First-principles data

We ran r2SCAN+rVV10 on a free-standing (101) slab of polar orthorhombic (Pca21) Hf0.5Zr0.5O2 with 8 cation layers (polar axis c, Hf and Zr in alternate planes, at -3% biaxial strain, with 1 × (OH⁻ added on the positive face and H⁺ added on the negative face) per 35 Å² cell) (remark: not checked against measurements) and found that its average bond length of 2-fold coordinated O at the positive polar surface is 2.00 Å, its avg. Bader charge of O (CN = 2, +P surface) is -1.27 e, its average bond length of 3-fold coordinated O at the positive polar surface is 2.18 Å, its avg. Bader charge of O (CN = 3, +P surface) is -1.33 e, its mean distance from OH to its 2 neighboring cations at the surface with positive polarization charge is 2.21 Å and its Bader charge averaged over OH species bonded to 2 cations at the surface with positive bound charge is -0.69 e.
We ran r2SCAN+rVV10 on an isolated slab with 8 metal-atom layers built from bulk P42/nmc HfO2 in the (100) orientation (indexed on a 3.6 × 3.6 × 5.2 Å cell, with 1 × (3 O replaced by 2 N) on each face per 37 Å² cell) (remark: not checked against measurements; it may have no barrier to the lower form; only metastable) and found that its average surface M–O_2c bond length is 2.03 Å, its mean net Bader charge of surface O coordinated to 2 metal atoms is -1.34 e, its average surface M–O_3c bond length is 2.11 Å and its mean net Bader charge of surface O coordinated to 3 metal atoms is -1.32 e.
We ran r2SCAN+rVV10 on a free-standing (001) slab of monoclinic (P21/c) ZrO2 with 6 cation layers (at -3% biaxial strain, bare) (remark: not checked against measurements) and found that its average surface M–O_2c bond length is 2.01 Å, its mean net Bader charge of surface O coordinated to 2 metal atoms is -1.27 e, its average surface M–O_3c bond length is 2.07 Å, its mean net Bader charge of surface O coordinated to 3 metal atoms is -1.29 e, its average surface M–O_4c bond length is 2.23 Å and its mean net Bader charge of surface O coordinated to 4 metal atoms is -1.36 e.